Calculated properties

amorphous In-Ga-Zn oxide (In:Ga:Zn = 1:3:6), Zn atom (bonded to 4 O; 3.61 Å from the defect) at an O vacancy holding one H (charge +1; as H on metal; the missing O was bonded to 1 Ga and 3 Zn; nearest metals Zn at 1.6 Å, Ga at 2.3 Å, Zn at 2.5 Å, Ga at 3.0 Å and Zn at 3.2 Å) | r²SCAN (remark: not checked against measurements; a learned potential made the glass; without the cell's charged background, about 0.2 eV higher per unit of positive charge; with the core hole its sign may differ) | initial-state Zn 1s core-level binding energy shift relative to the Zn average in the defect-free film 0.13 eV | defect-induced initial-state shift in the Zn 1s binding energy of the same atom -0.21 eV
amorphous gallium-zinc oxide (1:2 Ga:Zn), Zn atom (bonded to 3 O; to 4 O without the defect; 3.34 Å from the defect) at an O vacancy holding two H (charge +2; as one H on metal and a hydroxyl; the missing O was bonded to 2 Ga and 1 Zn; nearest metals Ga at 1.9 Å, Ga at 1.9 Å, Ga at 2.9 Å, Zn at 3.0 Å and Zn at 3.3 Å) | r²SCAN (remark: not checked against measurements; a learned potential made the glass; without the cell's charged background, about 0.2 eV higher per unit of positive charge; with the core hole its sign may differ) | initial-state Zn 1s core-level binding energy shift relative to the Zn average in the defect-free film 0.70 eV | defect-induced initial-state shift in the Zn 1s binding energy of the same atom 0.26 eV
amorphous gallium-zinc oxide (1:5 Ga:Zn), Zn atom (bonded to 3 O; to 4 O without the defect; 2.60 Å from the defect) at an O vacancy (charge 0; the missing O was bonded to 5 Zn; nearest metals Zn at 1.9 Å, Zn at 2.0 Å, Zn at 2.1 Å, Zn at 2.4 Å and Zn at 2.6 Å) | r²SCAN (remark: not checked against measurements; a learned potential made the glass; with the core hole its sign may differ) | initial-state Zn 1s core-level binding energy shift relative to the Zn average in the defect-free film 0.90 eV | defect-induced initial-state shift in the Zn 1s binding energy of the same atom 0.38 eV
amorphous indium-zinc oxide (1:2 In:Zn), Zn atom (bonded to 4 O; 2.95 Å from the defect) at interstitial H (charge -1; as H on metal; nearest metals Zn at 1.8 Å, In at 2.0 Å, In at 2.1 Å, Zn at 2.9 Å and Zn at 2.9 Å) | r²SCAN (remark: not checked against measurements; a learned potential made the glass; usually not the lowest form at this charge; includes a lasting rearrangement of the glass; without the cell's charged background, about 0.2 eV higher per unit of positive charge; with the core hole its sign may differ) | initial-state Zn 1s core-level binding energy shift relative to the Zn average in the defect-free film -0.10 eV | defect-induced initial-state shift in the Zn 1s binding energy of the same atom 0.08 eV
a-InGaZnO (In:Ga:Zn = 3:2:1), Zn atom (bonded to 5 O; 2.28 Å from the defect) at an O vacancy (charge +2; the missing O was bonded to 1 In, 1 Ga and 2 Zn; nearest metals Ga at 2.3 Å, Zn at 2.3 Å, Zn at 2.5 Å, In at 2.6 Å and Zn at 3.1 Å) | r²SCAN (remark: not checked against measurements; a learned potential made the glass; without the cell's charged background, about 0.2 eV higher per unit of positive charge; with the core hole its sign may differ) | initial-state Zn 1s core-level binding energy shift relative to the Zn average in the defect-free film 0.28 eV | defect-induced initial-state shift in the Zn 1s binding energy of the same atom 0.34 eV
amorphous indium-zinc oxide (1:1 In:Zn), Zn atom (bonded to 4 O; 3.85 Å from the defect) at an O vacancy holding two H (charge 0; as two H on metals; the missing O was bonded to 3 In and 1 Zn; nearest metals Zn at 1.9 Å, In at 2.1 Å, In at 2.2 Å, In at 2.8 Å and In at 3.0 Å) | r²SCAN (remark: not checked against measurements; a learned potential made the glass; with the core hole its sign may differ) | initial-state Zn 1s core-level binding energy shift relative to the Zn average in the defect-free film 0.21 eV | defect-induced initial-state shift in the Zn 1s binding energy of the same atom -0.07 eV
a-InGaZnO (In:Ga:Zn = 1:1:2), Zn atom (bonded to 4 O; 3.87 Å from the defect) at an O vacancy holding one H (charge -1; as H on metal; the missing O was bonded to 2 In and 2 Zn; nearest metals Zn at 1.9 Å, In at 2.1 Å, Zn at 2.7 Å, In at 3.0 Å and Ga at 3.2 Å) | r²SCAN (remark: not checked against measurements; a learned potential made the glass; metals trap two of the electrons, and in HSE06 such forms are almost never as stable as charge +1; without the cell's charged background, about 0.2 eV higher per unit of positive charge; with the core hole its sign may differ) | initial-state Zn 1s core-level binding energy shift relative to the Zn average in the defect-free film 0.19 eV | defect-induced initial-state shift in the Zn 1s binding energy of the same atom 0.01 eV
amorphous indium-zinc oxide (1:5 In:Zn), Zn atom (bonded to 4 O; 3.96 Å from the defect) at an O vacancy (charge +2; the missing O was bonded to 3 In and 1 Zn; nearest metals In at 2.3 Å, In at 2.4 Å, In at 2.7 Å, Zn at 2.8 Å and Zn at 3.2 Å) | r²SCAN (remark: not checked against measurements; a learned potential made the glass; without the cell's charged background, about 0.2 eV higher per unit of positive charge; with the core hole its sign may differ) | initial-state Zn 1s core-level binding energy shift relative to the Zn average in the defect-free film 0.14 eV | defect-induced initial-state shift in the Zn 1s binding energy of the same atom -0.04 eV
a-InGaZnO<sub>4</sub> obtained at a quenching rate of 3 K ps⁻¹, Zn atom (bonded to 4 O; 3.70 Å from the defect) at an O vacancy holding one H (charge -1; as H on metal; the missing O was bonded to 2 In and 1 Zn; nearest metals In at 1.8 Å, In at 1.9 Å, Zn at 2.2 Å, Ga at 3.3 Å and Zn at 3.5 Å) | r²SCAN (remark: not checked against measurements; a learned potential made the glass; it may ionize in a larger cell; metals trap two of the electrons, and in HSE06 such forms are almost never as stable as charge +1; without the cell's charged background, about 0.2 eV higher per unit of positive charge; with the core hole its sign may differ) | initial-state Zn 1s core-level binding energy shift relative to the Zn average in the defect-free film 0.14 eV | defect-induced initial-state shift in the Zn 1s binding energy of the same atom 0.04 eV
amorphous In-Zn oxide (In:Zn = 1:3), Zn atom (bonded to 4 O; 3.14 Å from the defect) at interstitial H (charge -1; as H on metal; nearest metals Zn at 1.6 Å, Zn at 1.9 Å, In at 2.2 Å, Zn at 3.0 Å and Zn at 3.1 Å) | r²SCAN (remark: not checked against measurements; a learned potential made the glass; usually not the lowest form at this charge; without the cell's charged background, about 0.2 eV higher per unit of positive charge; with the core hole its sign may differ) | initial-state Zn 1s core-level binding energy shift relative to the Zn average in the defect-free film -0.18 eV | defect-induced initial-state shift in the Zn 1s binding energy of the same atom 0.03 eV
a-InGaZnO (In:Ga:Zn = 1:1:4), Zn atom (bonded to 4 O; 3.15 Å from the defect) at an O vacancy holding one H (charge -1; as H on metal; the missing O was bonded to 2 Ga and 2 Zn; nearest metals Zn at 1.3 Å, Ga at 1.9 Å, Ga at 2.4 Å, Zn at 2.5 Å and Zn at 2.9 Å) | r²SCAN (remark: not checked against measurements; a learned potential made the glass; metals trap two of the electrons, and in HSE06 such forms are almost never as stable as charge +1; without the cell's charged background, about 0.2 eV higher per unit of positive charge; with the core hole its sign may differ) | initial-state Zn 1s core-level binding energy shift relative to the Zn average in the defect-free film -0.15 eV | defect-induced initial-state shift in the Zn 1s binding energy of the same atom -0.04 eV
amorphous gallium-zinc oxide (1:1 Ga:Zn), Zn atom (bonded to 4 O; 3.51 Å from the defect) at interstitial H (charge -1; as H on metal; nearest metals Zn at 1.7 Å, Zn at 1.7 Å, Ga at 3.1 Å, Ga at 3.2 Å and Ga at 3.4 Å) | r²SCAN (remark: not checked against measurements; a learned potential made the glass; usually not the lowest form at this charge; without the cell's charged background, about 0.2 eV higher per unit of positive charge; with the core hole its sign may differ) | initial-state Zn 1s core-level binding energy shift relative to the Zn average in the defect-free film 0.33 eV | defect-induced initial-state shift in the Zn 1s binding energy of the same atom -0.16 eV